Simulation summary

1. Co4 Pt7 in P$\bar{1}$, no. 2: r2SCAN volume per atom 14.1 A^3/atom
2. β-MoSi2 in P6222, -1.5% uniaxial strain along [0001]: SOGGA11 (remark: doubtful: the gap is so narrow that the bands may be crossed or inverted) calculated VBM–CBM gap 0.07 eV
3. Au2 Hf1 Ti1 in C2/m, no. 12, [100] axis strained uniaxially by +2.4%: PBEsol calculated VBM–CBM gap 0.00 eV
4. As3 Cd2 I1 in C2/c, no. 15, (010) plane strained biaxially by +2%, remaining dimensions unchanged: PET-OMAD-S+D3(BJ) (machine-learned potential) E(ε) − E(0) 5.909 meV atom⁻¹, ⟨σ$_∥$⟩ (tension positive) 1.779 GPa
5. Hg3 Mg2 S7 Zn2 in R3m, no. 160: SevenNet-0 (machine-learned potential) minimum optical phonon frequency ω$_{min}$ at the Γ point (imaginary modes negative) 19.40 cm⁻¹
6. S2 Se1 Te1 Zn4 in Pm, no. 6: LDA electron effective mass m* 0.12 m_e
7. Ga4 La1 Rh1 Si2 in P4/mmm, no. 123, keeping the LaRhAl$_4$Si$_2$ lattice: r2SCAN elastic modulus C$_{33}$ 144.8 GPa, elastic modulus C$_{44}$ 55.32 GPa, ν$_{VRH}$ 0.352, polycrystalline longitudinal elastic wave velocity v$_l$ 4.733 km s⁻¹, v$_t$ (polycrystal) 2.264 km s⁻¹, θ$_D$ from the mean sound velocity 288.5 K
8. zinc tungstate (ZnWO$_4$) in P2/c, no. 13, (010) plane strained biaxially by +2%, remaining dimensions unchanged: r2SCAN electron effective mass m* 1.59 m_e